Calculated properties

Compound & Symmetry & Theory & Remark & ΔE$_{f}$ [eV per atom] \\
\hline
ZrSe$_{2}$ & R$\bar{3}$m & DFT-LDA & - & -1.34 \\
Cu$_{3}$CaTe$_{4}$ & P$\bar{4}$3m & DFT (r2SCAN) & - & -0.22 \\
Pb$_{2}$Si$_{3}$O$_{8}$ & C2/m & DFT (PBEsol) & doubtful: it relaxed to a cell whose proportions differ from the given one's by over 8% & -2.28 \\
Zn3InAlSe6 & R3 & DFT (PBEsol) & - & -0.66 \\